With the study of doping limits (r²SCAN, against HSE06's band edges), we obtain for AlMg$_{2}$AgS$_{4}$ (I$\bar{4}$2m) a n-type doping limit below the conduction-band bottom of 1.12 eV, a p-type doping limit above the valence-band top of 0.74 eV and a higher doping limit of 1.12 eV.
Calculations on La4Co2Sn5 (Amm2) with r²SCAN yield a largest atomic moment of 1.73 μB, a magnetisation of 0.00 T, a size of the spin polarisation at Fermi level of 0.00 % and a lead of parallel spins over the best other order of -20 meV per magnetic atom.
With r²SCAN+U, we obtain for ZnNi7B16O32 (C2) a largest atomic moment of 1.72 μB, a magnetisation of 0.05 T and a lead of parallel spins over the best other order of -6 meV per magnetic atom.
With r²SCAN+U, we obtain for a (1$\bar{1}$01) slab of Cr$_{8}$ScY$_{7}$Te$_{8}$O$_{48}$ (P$\bar{1}$) (remark: may be polar) a surface energy of 1.3 J/m².